DFT results

[LDA on rescaled PBEsol geometries] nickel disilicide, close-packed B-type step (triangular microfacet) on the (111) surface, fluorite structure, unreconstructed, terrace ending in a whole Si-Ni-Si layer, one layer high, from the vicinal (331) surface with terraces 7.7 Å wide, second lowest-energy edge termination in PBEsol at midway chemical potentials, whose least coordinated atom is Ni with 4 neighbours, with 1 fewer Si atom per period than the crystal and its terraces would have (remark: the same calculation in r2SCAN+rVV10 missed its lab check): formation energy per step period at the center of the chemical potential range bounded by the pure elements = 914 meV, step line energy at the midpoint of the chemical potential range bounded by the pure elements = 241.1 meV/Å, ledge energy per edge period in equilibrium with a pure nickel reservoir = 569 meV, ledge energy per edge period in equilibrium with a pure silicon reservoir = 1259 meV
[PBEsol] RuAl (Pm-3m), step along [011] on the Al-ended (100) surface, unreconstructed, one layer high, from the vicinal (6 -1 1) surface with terraces 12.6 Å wide, second lowest-energy edge termination in PBEsol at midway chemical potentials, whose least coordinated atom is Al with 4 neighbours, with 1 more Al atom per period than the crystal and its terraces would have (remark: the same calculation in r2SCAN+rVV10 missed its lab check): formation energy per step period at the center of the chemical potential range bounded by the pure elements = 1872 meV, step line energy at the midpoint of the chemical potential range bounded by the pure elements = 444.6 meV/Å, ledge energy per edge period in equilibrium with a pure ruthenium reservoir = 2486 meV, ledge energy per edge period in equilibrium with a pure aluminum reservoir = 1258 meV
[PBEsol] metallic rhodium (Fm-3m), close-packed B-type step (triangular microfacet) on the (111) surface, unreconstructed, monatomic step, from vicinal (221), terrace width 7.7 Å (remark: the same calculation in r2SCAN+rVV10 missed its lab check): step energy per repeat unit along the edge = 517 meV, formation energy per unit length of step edge = 193.6 meV/Å
[PBEsol] copper (Fm-3m), loosely packed step along the [11-2] direction on the (111) facet, unreconstructed, monatomic step, from vicinal (465), terrace width 12.6 Å (remark: the same calculation in r2SCAN+rVV10 missed its lab check): step energy per repeat unit along the edge = 609 meV, formation energy per unit length of step edge = 139.4 meV/Å
[LDA on rescaled PBEsol geometries] cobalt metal (P6_3/mmc), close-packed step edges (alternating A/B) on the (0001) face, unreconstructed monatomic steps, vicinal (01-14) surface, terrace width 4.2 Å, averaged over the two alternating steps (remark: the same calculation in r2SCAN+rVV10 missed its lab check): step energy per repeat unit along the edge = 505 meV, formation energy per unit length of step edge = 207.9 meV/Å